Task: estimate the r²SCAN result for AgCuY3 (Cmcm).
Answer: Bader partial charge averaged over Y sites 1.18 e, Bader partial charge averaged over Cu sites -1.58 e and Bader partial charge averaged over Ag sites -1.78 e